* Mn3Co2PtNi2 (Fmm2): PBEsol+DMFT largest screened d-shell local moment in the paramagnetic phase 3.182 μB, maximum equal-time d-shell moment 3.426 μB